Within DFT (r2SCAN), MnPd7Sb2 (I4/mmm) is found to have a plasma energy of 4.86 eV, a √⟨v_F²⟩ of 7.24 ×10⁵ m/s, a ρλ of 16.6 ×10⁻¹⁶ Ω m², an ω_p,min of 4.60 eV, a max. plasma freq. of 5.34 eV and a figure of merit ρλ along the optimal transport axis of 14.6 ×10⁻¹⁶ Ω m².
Zr₃Fe₂Cu₂P₄ (P3̄m1) was studied in DFT (r2SCAN), where its plasma energy equals 2.03 eV, its √⟨v_F²⟩ equals 2.54 ×10⁵ m/s, its ρλ equals 33.5 ×10⁻¹⁶ Ω m², its ω_p,min equals 1.96 eV, its max. plasma freq. equals 2.15 eV and its figure of merit ρλ along the optimal transport axis equals 29.0 ×10⁻¹⁶ Ω m².
ScTiN (Pnma) was studied in DFT (r2SCAN), where its plasma energy equals 2.75 eV, its √⟨v_F²⟩ equals 2.85 ×10⁵ m/s, its ρλ equals 19.8 ×10⁻¹⁶ Ω m², its ω_p,min equals 0.74 eV, its max. plasma freq. equals 3.55 eV and its figure of merit ρλ along the optimal transport axis equals 12.3 ×10⁻¹⁶ Ω m².
Within DFT (r2SCAN), Ca₂ZnGe₂ (C2/m) is found to have a plasma energy of 1.49 eV, a √⟨v_F²⟩ of 3.85 ×10⁵ m/s, a ρλ of 97.2 ×10⁻¹⁶ Ω m², an ω_p,min of 1.06 eV, a max. plasma freq. of 1.84 eV and a figure of merit ρλ along the optimal transport axis of 68.7 ×10⁻¹⁶ Ω m².
Within DFT (r2SCAN), Sc2Mo4Al3C3 (C2/c) is found to have a plasma energy of 2.05 eV, a √⟨v_F²⟩ of 1.96 ×10⁵ m/s, a ρλ of 24.5 ×10⁻¹⁶ Ω m², an ω_p,min of 1.84 eV, a max. plasma freq. of 2.20 eV and a figure of merit ρλ along the optimal transport axis of 21.5 ×10⁻¹⁶ Ω m².
Within DFT (r2SCAN), V2RhPd (P4/mmm) is found to have a plasma energy of 4.62 eV, a √⟨v_F²⟩ of 4.25 ×10⁵ m/s, a ρλ of 10.9 ×10⁻¹⁶ Ω m², an ω_p,min of 4.49 eV, a max. plasma freq. of 4.68 eV and a figure of merit ρλ along the optimal transport axis of 10.5 ×10⁻¹⁶ Ω m².
BaCaMg₂Au₄ (R3̄m) was studied in DFT (r2SCAN), where its plasma energy equals 4.88 eV, its √⟨v_F²⟩ equals 6.98 ×10⁵ m/s, its ρλ equals 15.6 ×10⁻¹⁶ Ω m², its ω_p,min equals 2.88 eV, its max. plasma freq. equals 5.62 eV and its figure of merit ρλ along the optimal transport axis equals 12.2 ×10⁻¹⁶ Ω m².
Sc4Ru2ZnSn (R-3m) was studied in DFT (r2SCAN), where its plasma energy equals 3.61 eV, its √⟨v_F²⟩ equals 4.61 ×10⁵ m/s, its ρλ equals 17.9 ×10⁻¹⁶ Ω m², its ω_p,min equals 3.54 eV, its max. plasma freq. equals 3.73 eV and its figure of merit ρλ along the optimal transport axis equals 17.8 ×10⁻¹⁶ Ω m².